First-principles data

r²SCAN ΔSCF on r²SCAN+rVV10 geometries run on clean amorphous InGaZnO₄ surface, C atom (in C4H10Al; bonded to 2 H, C and Al; C-C 1.54 Å, C-Al 1.99 Å) of reacted AlEt3 (split into C4H10Al (on O) and C2H5 (on Ga)), coverage = 0.86/nm2 (remark: not checked against measurements; one small patch, and a learned potential made the glass; other products may be lower) finished: ΔEB(C 1s) with C bonded to 2 H, C and Al in gas-phase AlEt3 as zero = -0.44 eV, initial-state part of the C 1s shift (relative to C bonded to 2 H, C and Al in gaseous AlEt3) = 0.72 eV, final-state (screening) part of the C 1s shift (relative to C bonded to 2 H, C and Al in gaseous AlEt3) = -1.16 eV
GGA-PBEsol run on ferroelectric orthorhombic (Pca2_1) ZrO₂ with 3.12% uncompensated oxygen vacancies (per O site), (001) epilayer, biaxial strain ε∥ = +2%, cell contents Zr₃₂O₆₂ (remark: not checked against measurements) finished: εr^S (static, mean) = 28.7, ε⊥ (static, normal to the film plane, fixed strain) = 28.9, mean electronic dielectric constant = 6.11, static dielectric tensor component ε11 at fixed strain, with 1 along the long axis a = 24.8, b-axis static k value at fixed strain = 32.3, ε33^S (static, polar axis c) = 28.9
r²SCAN-D4//ωB97X-D3(BJ) run on gas-phase dissociation SnH2(PMe3) → SnH(PMe3) + H (remark: not checked against measurements) finished: BDE at 0 K = 2.61 eV
r²SCAN on r²SCAN+rVV10 geometries run on Cu(111) (clean surface), O atom (bonded to H and C) of intact adsorbed tBuCOOH, coverage = 1.14/nm2 finished: Bader atomic charge q(O) in the electronic ground state = -1.21 e, final-state Bader charge of O, including the core-hole charge = -0.82 e, adsorbate Bader electron gain in the core-hole state (overstates charge transfer) = 0.57
harmonic transition-state theory on RPBE//rev-vdW-DF2 run on CH₂NH* dissociation to CHNH* + H* at the (110) surface of molybdenum finished: log10(kf/s⁻¹) at 200 °C = 10.0, log10(kf/s⁻¹) at 300 °C = 10.6, log10(kf/s⁻¹) at 400 °C = 11.0, log₁₀(k_−1/s⁻¹), reverse step, per site with θ = 1 for each reacting adsorbate, T = 300 °C = 4.6, log10 of the reaction probability per gas-surface collision at 300 °C = 0.0
a collision-limit estimate on CCSD(T)//PBE0-D3(BJ) run on gas-phase reaction OsO2 → OsO + O (remark: not checked against measurements; spin-orbit coupling is treated only roughly; a ground state's spin is unsure; a large T1 diagnostic; the program warned about an electronic state) finished: log10 of an upper bound on the high-pressure rate constant in s⁻¹ at 200 °C = -57.9, log10 of an upper bound on the high-pressure rate constant in s⁻¹ at 300 °C = -44.9, log10 of an upper bound on the high-pressure rate constant in s⁻¹ at 400 °C = -35.8
RPBE//rev-vdW-DF2 run on CH₃CH₂CH₂C(ads) → CH₃CH₂CHC(ads) + H(ads) on Al₃Sc(111) with mixed Al/Sc termination finished: reaction barrier measured from the adsorbed reactant = 0.62 eV
r²SCAN on r²SCAN+rVV10 geometries run on hydroxylated (-111) face of monoclinic-phase HfO₂ bearing 2.3 terminal and 2.3 bridging OH groups per square nanometer, intact adsorbed octafluorocyclobutane, coverage = 0.76/nm2 finished: vacuum level (VL) shift due to the adsorbate, referenced to the adsorbate-free surface = -0.26 eV
HSE06 (partly with r²SCAN force constants) + T-matrix and Boltzmann transport run on zinc-blende GeSi (F-43m), Au on Si's site, ordered model, charge -1, no free-carrier scattering (remark: the same calculation in r2SCAN missed its lab check on dopants that give free carriers; rough, as it's largely extrapolated to long waves; rough, as its electronic state depends on the k-points; the real, disordered material conducts heat much less well; the force constants are rough) finished: phonon thermal conductivity at room temperature and a defect density of 1 × 10²¹ cm⁻³ = 8.22 W/(m K)
HSE run on β-Ga₂O₃, O vacancy, threefold (two tetrahedral Ga neighbors) O site, neutral (remark: a lower structure may have been missed; this charge state may not be the stable one) finished: distance from the vacancy site to its 2 nearest Ga neighbors = 1.61 Å, distance of the 3rd closest gallium atom from the vacancy center = 2.09 Å
r²SCAN on r²SCAN+rVV10 geometries run on bare α-Al2O3(0001), reacted SiMe3F (split into C2H6FSi (on Al and O) and CH3 (on Al)), coverage 0.73 per nm² (remark: other products may be lower) finished: vacuum level (VL) shift due to the adsorbate, referenced to the adsorbate-free surface = -0.14 eV
scalar-relativistic LDA run on K + Te system (two neutral atoms in free space), spin-polarized (unrestricted), lowest state found (remark: unlike r2SCAN's) finished: 2M_S at R = 0.6 Å = 1
PBE0-D3(BJ)/SMD//B3LYP-D4 run on cleavage of the Si–N bond of the silicon nitride cluster model SiH(OH)₂-NHSiH₃ by H₃PO₄ in aqueous solution, microsolvated by 3 extra waters, 1 mol/L etchant, associative route (remark: this method missed its lab check) finished: reactant-complex free energy at 25 °C, referenced to the free reactants = 17.9 kJ mol⁻¹, free energy of TS1 (Si–O formation with H transfer) relative to the isolated reactants at 25 °C = 38.0 kJ mol⁻¹, ΔG(separated reactants → intermediate adduct) at 25 °C = 1.1 kJ mol⁻¹, G(TS2) − G(separated reactants) for the Si–N bond-breaking step at 25 °C = 8.7 kJ mol⁻¹, G_rel of the product complex (25 °C, reference: infinitely separated reactants) = -43.5 kJ mol⁻¹
PBEsol on r²SCAN geometries run on Hf (#194), interstitial Ru (Ruᵢ) diffusion (remark: not checked against measurements; a lower path may be missing) finished: dissolution energy of Ru at the rate-limiting saddle point (reference: bulk ruthenium) = 1.91 eV
transition-state theory on ωB97M-V//r²SCAN+rVV10 run on dried amorphous SiO₂ with 1.4 × 10¹⁴ free OH/cm² and strained, exposed surface Si, reaction PH2(tBu) → PH2* + tBu* (opening one of the surface's Si-O bonds; PH2(tBu) = (tert-butyl)phosphine), 10 Pa gas pressure, 1.45 nm² cell (remark: r2SCAN+rVV10 missed its lab check on sticking probabilities; one patch of a glass that a learned potential made; the slab has a lower form; with estimated vibrations) finished: lg(k/s⁻¹) for the reaction starting from the adsorbed state, 250 °C = -6.8
scalar-relativistic CCSD(T) run on Cd + Te system (two neutral atoms in free space), lowest state found, E(AB) − E(A) − E(B) (remark: not checked against measurements) finished: E_int at R = 2.6 Å = -0.531 eV
LAK on r²SCAN geometries run on amorphous In-Ga-Zn oxide (In:Ga:Zn = 1:2:1), O atom (bonded to 2 In and 1 Ga; 2.99 Å from the defect) at an O vacancy holding one H (charge +1; as H on metal; the missing O was bonded to 2 In and 1 Ga; nearest metals In at 2.0 Å, In at 2.1 Å, Ga at 3.0 Å, In at 3.3 Å and Zn at 3.3 Å) (remark: such values missed their lab check; a learned potential made the glass) finished: ¹⁷O quadrupolar coupling constant C_Q = 5.86 MHz
harmonic transition-state theory on optB88-vdW//rev-vdW-DF2 run on reaction Ni(dmap)* → Ni* + dmap* on Ni-terminated δ-Ni2Si(100) (axes b < a < c), dmap: 1-dimethylamino-2-propoxide (remark: the same calculation in rev-vdW-DF2 missed its lab check on barriers) finished: log10(kf/s⁻¹) at 200 °C = 0.0, log10(kf/s⁻¹) at 300 °C = 2.4, log10(kf/s⁻¹) at 400 °C = 4.0, log₁₀(k_−1/s⁻¹), reverse step, per site with θ = 1 for each reacting adsorbate, T = 300 °C = 2.1
r²SCAN+rVV10//rev-vdW-DF2 run on reaction Ru(MeCp)2(g) + 24 N2O(g) → Ru(s) + 12 CO2(g) + 7 H2(g) + 24 N2(g) (remark: this method missed its lab check, putting depositions too far uphill) finished: reaction energy without zero-point or thermal corrections = -56.08 eV, reaction Gibbs energy at 200 °C with all gaseous species at partial pressures of 1 bar = -70.42 eV, reaction Gibbs energy at 300 °C with all gaseous species at partial pressures of 1 bar = -72.94 eV, reaction Gibbs energy at 400 °C with all gaseous species at partial pressures of 1 bar = -75.51 eV
HISS run on V_O + F near the interface of a-HfO₂ on a-InGa₃Zn₂O₈, z = 0.7 Å into amorphous InGa₃Zn₂O₈, with z = 0 at interface 1 (remark: one site in one model; a nearby site is lower; a lower state of another sort isn't counted; a lower structure may be missing; not checked against measurements) finished: passivation reaction energy referenced to F₂ molecules, with the Fermi level at mid-gap of amorphous InGa₃Zn₂O₈ (negative = exothermic) = -2.46 eV, passivation reaction energy at the midgap Fermi level of amorphous InGa₃Zn₂O₈, HF consumed and 1/2 H₂ formed (negative if exothermic) = 0.58 eV
LC-ωPBE-D3(BJ)/SMD//B3LYP-D4 run on aqueous cleavage of the Ga-N bond of Ga(OH)2(H2O)-NHGa(OH)2(H2O) (a cluster model of GaN) by oxalic acid, plus 3 explicit H2O, etchant conc. 1 M, route beginning with attachment of the incoming group to the metal (remark: this method missed its lab check; rough, as its top isn't a saddle; the metal has fewer neighbors than in many solids, so may react far more easily than its film; the metal may hold too few waters; ωB97M-V's barriers on metals are below measured ones; forms with a further bridge, which can be much lower, were left out) finished: Gibbs free energy of activation ΔG‡ at 25 °C for the greatest climb from the reactants or any previously reached minimum = 67.3 kJ mol⁻¹, log10 of the Eyring rate constant per bond (s⁻¹) at 25 °C and 1 M etchant = 1.0
rev-vdW-DF2//r²SCAN+rVV10 run on H-capped silicon (100)-(2×1) surface, one H on each atom of the dimers, reaction Si-H* + SiH3Me → Si-SiH2Me* + H2 (SiH3Me = methylsilane), surface cell area 1.18 nm² (remark: r2SCAN+rVV10 missed its lab check on barriers) finished: ΔE‡ (from the adsorbed state) = 2.19 eV, transition-state energy referenced to the reactants at infinite separation = 1.94 eV
r²SCAN run on a-InGaZnO (In:Ga:Zn = 10:1:1), O atom (bonded to 3 In; 2.45 Å from the defect) at an O vacancy holding one H (charge -1; as H on metal; the missing O was bonded to 4 In; nearest metals In at 2.2 Å, In at 2.4 Å, In at 2.5 Å, In at 2.6 Å and In at 2.6 Å) (remark: such values missed their lab check; a learned potential made the glass; it may ionize in a larger cell; metals trap two of the electrons, and in HSE06 such forms are almost never as stable as charge +1) finished: ¹⁷O quadrupolar coupling constant C_Q = 4.09 MHz, quadrupolar asymmetry parameter ηQ = 0.48
optB88-vdW//r²SCAN+rVV10 run on bare Co(0001), reaction Ru(EtCp)2 → C14H17Ru* + H* (by C-H scission; Ru(EtCp)2 = bis(ethylcyclopentadienyl)ruthenium) at a full inhibitor layer of aniline (bound by aniline → C6H6N* + ½ H2; 2.0 per nm²), 1.47 nm² cell (remark: not checked against measurements; the inhibitors move aside, over an unknown barrier) finished: transition-state energy referenced to the reactants at infinite separation = -0.02 eV, ΔE‡ (from the adsorbed state) = 1.27 eV, transition-state destabilization by the inhibitor (positive if raised), inhibited minus uninhibited surface at their respective best sites = 0.43 eV, reaction energy with the products still adsorbed, referenced to the separated reactants = -1.19 eV
r²SCAN+rVV10 run on wurtzite Al₀.₆₇Sc₀.₃₃N co-doped with Ca on 2.08% of cation sites and O on 2.08% of anion sites, unstressed, disorder represented by a single Al₃₁Sc₁₆CaN₄₇O quasirandom cell (remark: this method missed its lab check) finished: ε∞ perpendicular to c = 4.97, high-frequency dielectric constant parallel to the c axis = 5.19
r²SCAN run on a-InGaZnO (In:Ga:Zn = 5:1:3), O atom (bonded to 3 In and 1 Zn; 2.71 Å from the defect) at interstitial H (charge -1; as H on metal; nearest metals Zn at 1.7 Å, In at 1.7 Å, Zn at 2.5 Å, In at 3.1 Å and In at 3.3 Å) (remark: such values missed their lab check; a learned potential made the glass; usually not the lowest form at this charge) finished: ¹⁷O quadrupolar coupling constant C_Q = 2.29 MHz, quadrupolar asymmetry parameter ηQ = 0.65
transition-state theory on rev-vdW-DF2//r²SCAN+rVV10 (no better than guessing on published processes) run on bare ruthenium(0001) versus amorphous HfO₂, OH coverage 6.7 nm⁻², initial uptake of (cyclopentadienyl)tris(dimethylamido)hafnium after the inhibitor N,N-dimethylaniline (100 Pa; a layer with a one-molecule gap in each cell wherever it stays), 10 Pa precursor partial pressure (remark: this method missed its lab check on sticking probabilities; first steps on ideal surfaces, not a film's selectivity; one patch of a glass that a learned potential made; this approach missed its lab check on selectivity; uptake on Ru(0001) may be too high) finished: base-10 logarithm of the uptake rate on Ru(0001) relative to HfO₂ at 150 °C = 0.0, base-10 logarithm of the uptake rate on Ru(0001) relative to HfO₂ at 250 °C = -0.2, base-10 logarithm of the uptake rate on Ru(0001) relative to HfO₂ at 350 °C = -1.1
HSE06 on r²SCAN geometries run on an extra In atom in amorphous sp²-bonded BN, charge +1, mean over cells (remark: not checked against measurements; the glass is a bond-switching model) finished: migration barrier over 10 Å from the lowest-energy site = 3.80 eV
DFT-LDA run on o-Hf₀.₅Zr₀.₅O₂ (Pca2₁, polar), uniform switching through the tetragonal structure, (111) film, ε_biax = +3%, one quasirandom Hf₁₆Zr₁₆O₆₄ cell (remark: not checked against measurements; the tetragonal structure is no minimum here, so the path may pass by others) finished: spontaneous polarization Ps (half the switched charge along c) = 47.7 μC/cm²
ωB97M-V//ωB97X-D3(BJ) run on dissociative electron capture by gaseous CrOF₂ to give CrF₂⁻ and atomic oxygen (remark: not checked against measurements; unsure, as CCSD(T) disagrees) finished: thermodynamic threshold (T = 0 K) = 3.04 eV
CCSD(T)//ωB97X-D3(BJ) run on gas-phase dissociative electron attachment e⁻ + SnMe2Et → SnMe2 + C2H5⁻ (remark: not checked against measurements) finished: thermodynamic threshold (T = 0 K) = 1.71 eV
ωB97M-V/SMD//B3LYP-D4 run on breaking of the Si–N linkage by the HF₂⁻ ion in water for hydrogen-rich nitride or polysilazane modeled as the SiH₂(NH₂)-NHSiH₃ cluster, microsolvated by 3 extra waters, 1 mol/L etchant, associative route (remark: this method missed its lab check; the change with temperature is unreliable; probably overstates the barrier, as another protonated group would leave first; ωB97M-V's Si-N barriers are far below those from measured etch rates) finished: Gibbs free energy of activation ΔG‡ at 80 °C for the greatest climb from the reactants or any previously reached minimum = 46.2 kJ mol⁻¹, log10 of the Eyring rate constant per bond (s⁻¹) at 80 °C and 1 M etchant = 6.0